PBE+D3 predicts that ordered Sn₀.₅Si₀.₅O₂ [#31] (biaxially strained by -1% in the (001) plane) has a theoretical direct band gap of 1.843 eV. r²SCAN gives In₂GaAs₃ [#119] a volume of 26.5 Å3/atom. PET-OMat-S (machine-learned potential) gives Pb₃S₂Se [#139] (biaxially strained by +0.5% in the (001) plane) a strain energy of 0.559 meV atom⁻¹ and an average in-plane normal stress (+ tensile, − compressive) of 0.631 GPa. GGA-PBE gives CdNi3O4 [Pm-3m] (remark: doubtful: it includes the strain energy of another functional's geometry) a formation enthalpy of -0.46 eV atom⁻¹. r²SCAN+rVV10 predicts that BaSnS₂ [#14] (uniaxial strain ∥ [010]: +2%, transverse dimensions constant) has a harmonic mean of the directional hole effective masses of 0.486 m₀, a strain energy of 1.777 meV atom⁻¹ and an applied uniaxial stress (σ > 0 for tension) of 0.955 GPa. RPBE gives Sc₅In₂GaN₈ [#8] (uniaxial strain ∥ [100]: +1.5%, transverse dimensions constant) a theoretical direct band gap of 1.085 eV. PET-OMat-S (machine-learned potential) predicts that Zr6CN5 [P2/m] has a lowest q = 0 optical phonon frequency ν_opt (minus sign if imaginary) of 129.8 cm⁻¹. LDA predicts that ordered Ge₀.₅Si₀.₅O₂ [#4] (biaxially strained by +2% in the (001) plane) has a harmonic mean of the directional hole effective masses of 2.622 m₀, a strain energy of 0.854 meV atom⁻¹ and an average in-plane normal stress (+ tensile, − compressive) of 0.859 GPa.